DFT results

Q: What does HISS+SOC give for the nickel silver tin antimonide Ni<sub>2</sub>Ag<sub>2</sub>SnSb (P4mm, No. 99) (in the Ag<sub>2</sub>Au<sub>2</sub>SnSb lattice)?
A: The calculated E<sub>gap</sub> is 0.00 eV.